Cs2SnCl2At2 [I4/mmm], at 2 GPa | hybrid DFT (HSE06) | unit-cell edge length a 5.498 Å | c-axis length 18.63 Å | calculated density 5.164 g/cm³ | average distance from each atom to its closest neighbor 3.128 Å | min. Cs–1NN distance 3.624 Å | maximum distance from Cs to its first-shell neighbors 3.977 Å
monoclinic LiSeAsS [No. 8] | GAM (remark: doubtful) | hole effective mass (harmonic mean over directions) 0.174 mₑ
MAX-phase Ti$_{2}$GaN, uniaxially strained by -0.8% along [1$\bar{1}$00] | PET-MAD-S 1.6 (machine-learned potential) | V/N 12.9 Å^3/atom
tetragonal LaRu$_{2}$SiP [No. 107], at the lattice parameters of SrRu$_{2}$SiP | PBEsol+SOC | electronic density of states near the Fermi level (within about 0.2 eV) 0.463 states/eV per atom